Calculations on Cu2Hg4Al2TeSe7 (Pm) with DFT (r2SCAN) yield an energy of formation of -0.46 eV per atom.
With HISS, we obtain for the (010) facet of Ga2BP3 (Cm) (5.4 Å thin film) (remark: doubtful: the gap is so narrow that the bands may be crossed or inverted) a computed smallest direct gap of 0.624 eV.
With r2SCAN+rVV10, we obtain for the (110) facet of lanthanum nickel oxide (La2Ni2O5) (P42/m) (9.3 Å thin film) an ionization potential of 2.69 eV.
With vdW-DF-cx, we obtain for As substituting for Ni in Ni3Si (Pm-3m) (1 in 24) (remark: doubtful: it includes the strain energy of another functional's geometry) a substitution energy of 2.05 eV.